Computed values

Within r2SCAN molecular dynamics, the recoil ejection of Si(SiH)F2 from the surface of Si(111), with one H on each top Si atom, then modified (added HF: 1.7 per nm²) (kick along the outward normal to the group Si(SiH)F2 as a whole, which has 3 Si-Si bonds to the surface and whose Si lies 2.98 Å below the highest atom, 1.15 nm² cell at 0 K, one trajectory after a recoil of 24.88 eV) is found to have a vertical displacement of Si(SiH)F2 at 63.56 fs of 3.50 Å and a vertical displacement of Si(SiH)F2 at 74.91 fs of 4.03 Å.